At the DFT-r2SCAN level, an O atom (bonded to 1 In and 2 Ga; 2.67 Å from the defect) at an O vacancy holding two H (charge 0; as two H on metals; the missing O was bonded to 2 In, 1 Ga and 1 Zn; nearest metals Ga at 1.7 Å, Zn at 2.1 Å, In at 2.5 Å, In at 2.8 Å and Ga at 2.9 Å) in a-InGaZnO4 (low density, 5.53 g/cc) (remark: not checked against measurements; a learned potential made the glass; with the core hole its sign may differ) shows an initial-state ΔBE(O 1s) vs. the O mean in the defect-free film of 0.66 eV and a change in the atom's initial-state O 1s binding energy on introducing the defect of -0.19 eV.